DFT (PBEsol) gives Fe substituting for Si in Ba3SiO5 in I4/mcm (1 in 4) a substitution energy of 6.03 eV.